Ba2RhO4 (I4/mmm), (001) surface by r²SCAN => vacuum work function 2.60 eV
Ge1 N3 Sr3 (No. 148) by AFQMC on cohesion (against r²SCAN) => ΔE_coh (AFQMC − DFT) -0.04 eV/atom
ScTi2Co3 (P4/mmm) by PBEsol (remark: the magnetic order is undecided) => highest magnetic moment on any atom 0.59 Bohr magnetons, J_s 0.21 T, modulus of the electron spin polarization P(E_F) 5 %, energy advantage of parallel spin alignment over the best alternative arrangement 0.0 meV per magnetic atom
white P (No. 2) by r²SCAN+rVV10 => bulk modulus 10 GPa; vs experiment: P (red): bulk modulus = 10.9 GPa (298 K)